1T-hafnium(IV) selenide | DFT-LDA (remark: without LO-TO splitting) | top optical phonon: 220 cm⁻¹
Al2GaB2N5 in #160, uniaxial [0001] strain of -3.6%, laterally clamped | DFT (PBE) (remark: without LO-TO splitting) | top optical phonon: 1197 cm⁻¹
ZnNi3O4 in #223 | SevenNet-0 (machine-learned potential) (remark: without LO-TO splitting) | top optical phonon: 302 cm⁻¹
SnPbSeTe in #160, -3.6% biaxial strain in (0001), no Poisson relaxation | PET-OMat-S (machine-learned potential) (remark: without LO-TO splitting) | top optical phonon: 133 cm⁻¹
SnInTe2 in #123 | r2SCAN meta-GGA (remark: without LO-TO splitting) | top optical phonon: 97 cm⁻¹
MnFe2Pt in P3m1 | SevenNet-0 (machine-learned potential) (remark: without LO-TO splitting) | top optical phonon: 274 cm⁻¹
Ba2SrSn3O9 in Cmmm | rigid-ion Morse (force field) (remark: without LO-TO splitting) | top optical phonon: 758 cm⁻¹
S3MoO12 in R-3 | PET-OMAD-S (machine-learned potential) (remark: without LO-TO splitting) | top optical phonon: 949 cm⁻¹